Computed values

BCoHfRu2 (#123) by r2SCAN → density of states at the Fermi energy including spin-orbit interaction 0.41 per eV per atom, SOC-corrected cohesive energy 6.29 eV atom⁻¹
calcium diantimonide (CaSb2) (#63) by r2SCAN+rVV10 → density of states at the Fermi energy including spin-orbit interaction 0.22 per eV per atom
AgO6PtSb (#163) by r2SCAN → density of states at the Fermi energy including spin-orbit interaction 0.34 per eV per atom
Al3AuLa (#107) by r2SCAN → density of states at the Fermi energy including spin-orbit interaction 0.24 per eV per atom
Hf4RhZr (#123) by r2SCAN → density of states at the Fermi energy including spin-orbit interaction 0.92 per eV per atom, SOC-corrected cohesive energy 6.11 eV atom⁻¹
Ca2Pt6Si (C2/m) by r2SCAN → density of states at the Fermi energy including spin-orbit interaction 0.29 per eV per atom, SOC-corrected cohesive energy 5.27 eV atom⁻¹
Y2MnPt7P3 (I-4m2) by r2SCAN → density of states at the Fermi energy including spin-orbit interaction 0.36 per eV per atom, SOC-corrected cohesive energy 5.47 eV atom⁻¹
Au2Ga3La3 (#63) by r2SCAN → density of states at the Fermi energy including spin-orbit interaction 0.71 per eV per atom
Fe2Rb2S4U (#12) by r2SCAN → density of states at the Fermi energy including spin-orbit interaction 0.25 per eV per atom
AlCaO6Os (#163) by r2SCAN → density of states at the Fermi energy including spin-orbit interaction 0.18 per eV per atom, SOC-corrected cohesive energy 5.58 eV atom⁻¹
Au2Cu5Pd2 (#12) by r2SCAN → density of states at the Fermi energy including spin-orbit interaction 0.30 per eV per atom
ZrPt4Zn3 (Pmma) by r2SCAN → density of states at the Fermi energy including spin-orbit interaction 0.22 per eV per atom, SOC-corrected cohesive energy 4.57 eV atom⁻¹